initially clean diamond(100)-(2×1) with symmetric dimers after adsorption of 4.0 H atoms per nm², removal of one surface atom as CH2(g), 1.01 nm² cell | rev-vdW-DF2//r2SCAN+rVV10 (remark: not checked against measurements; an upper bound; its electronic state is in doubt; r2SCAN+rVV10's magnetism here may be an artefact) | E_rem, lowest value among the sites found, any ligands sourced from the surface: 10.38 eV
gas-phase protolysis Ir(MeCp)(cod) + HCOOH → Ir(HCOO)(cod) + MeCpH, MeCpH: 1-methylcyclopentadiene, cod: 1,5-cyclooctadiene | transition-state theory with Eckart tunneling on ωB97M-V//ωB97X-D3(BJ) (remark: this method missed its lab check on rates; part of the path wasn't followed, so the barrier may be higher) | log10 rate constant (cm3 molecule-1 s-1, 100 °C, high-P limit): -31.3 | log10 rate constant (cm3 molecule-1 s-1, 200 °C, high-P limit): -28.0 | log10 rate constant (cm3 molecule-1 s-1, 300 °C, high-P limit): -25.8 | log10 rate constant (cm3 molecule-1 s-1, 400 °C, high-P limit): -24.2